Calculated properties

Task: estimate the HSE result for a Sc$_{2}$RuCo(110) slab (space group Fm$\bar{3}$m) (11.0 Å film).
Answer: density of states within about 0.2 eV of the Fermi level 0.537 states/eV per atom

Task: estimate the GGA-PBEsol result for a MnFe$_{3}$Co$_{2}$(010) slab (space group Cmmm) (11.9 Å film).
Answer: density of states within about 0.2 eV of the Fermi level 1.059 states/eV per atom, spin polarisation near the Fermi level 20.16 % and largest spin moment on one atom 2.807 μB

Q: What does GGA-PBEsol give for a film, in (110) orientation, of Sr$_{3}$Zn$_{2}$Sn$_{4}$ (about 9 Å thick (on the ordered crystal's own axes), with Pb for the outermost Sn)?
A: The density of states within about 0.2 eV of the Fermi level is 0.523 states/eV per atom.

Task: estimate the GGA-PBEsol result for NiAgAl$_{2}$ (space group P4/mmm).
Answer: density of states within about 0.2 eV of the Fermi level 0.239 states/eV per atom, mean Fermi velocity 9.463 10⁵ m/s, shear modulus (Hill average) 52.06 GPa, Young's modulus (Hill average) 138.3 GPa, elastic constant C11 200.7 GPa and elastic constant C12 102.3 GPa